DFT results

A surface Ir atom (bonded to 9 Ir, and to O of the adsorbate; 0.1 Å above the adsorbate-free surface's top heavy atom; one of 2 alike) beside the adsorbed product of the step OMe* → H2C=O* + H* (earlier: OMe is adsorbed alone) on Ir(111) (clean surface) (adsorption density 0.98 nm⁻²) was studied in r2SCAN on r2SCAN+rVV10 geometries (remark: the product may have lower forms), where its Bader charge of Ir (ground state) equals 0.15 e and its Bader charge of Ir (with the core hole, counting its charge) equals -0.02 e.

A vacancy of O next to a vacancy of Zr in HfZrO4 (Pc) (on the O site with 2 Hf + 1 Zr neighbours at a mean 2.11 Å, net spin 0 μB at charge +2 and 1 μB at charge +1, in a metastable form at charge +2) was studied in HSE06 (remark: a lower electronic state was found; one charge would lose its carrier to a band; one vibration describes it poorly; the host also self-traps holes; such barriers missed their lab check, and real ones can be far lower), where its classical capture barrier from the configuration-coordinate curves (hole capture at charge +1) equals 0.49 eV and its Marcus capture barrier (hole capture at charge +1) equals 0.41 eV.

Within HSE06-D3(BJ), the band of the antisymmetric N-H stretch of weakly hydrogen-bonded NH2 bonded to Si (2 modes per cell) at the reacting site after the step N-H* + HfCl4 → N-HfCl3* + HCl on α-cristobalite SiO2(101) at a coverage of 4.9 NH2 nm⁻² (slab model with a cell area of 1.6 nm²) (remark: one of several forms of this termination; the product may have lower forms) is found to have a mean length of the stretching bonds of 1.010 Å.

Be incorporated on the Ga sublattice in beta-Ga2O3 (at the Ga site with 4 O neighbors (average distance 1.84 Å), spin moment 2 μB in the +1 charge state and 1 μB in the 0 charge state) was studied in HSE06 + one-dimensional multiphonon theory (remark: the same atoms are lower as another defect; the host also self-traps holes; from an extrapolated curve; such values missed their lab check badly, and real capture can be far faster), where its direct multiphonon capture cross-section at 300 K (hole capture at charge 0) equals 1.4e-16 cm², its direct multiphonon capture cross-section at 150 K (hole capture at charge 0) equals 1e-16 cm², its direct multiphonon capture cross-section at 450 K (hole capture at charge 0) equals 1.7e-16 cm², its direct multiphonon capture coefficient at 300 K (hole capture at charge 0) equals 8.3e-10 cm³/s and its activation energy of the capture cross-section near 300 K (hole capture at charge 0) equals 0.02 eV.